First-principles data

DFT (PBEsol) run on rhombohedral InGaAl2S6 in R3 finished: E_form = -0.84 eV atom⁻¹